DFT results

crystal & space group & functional & result \\
\hline
InVO4 & P21/c & r²SCAN & magnetization M 0.0 μB/atom \\
CrNiC & Pnma & r²SCAN & formation enthalpy 0.1 eV per atom \\